Simulation summary

According to DFT-LDA, BiIn$_{3}$Se$_{6}$(010) surface (P2$_{1}$/m) (4.1 Å thick film) has an electron affinity χ of 4.3 eV.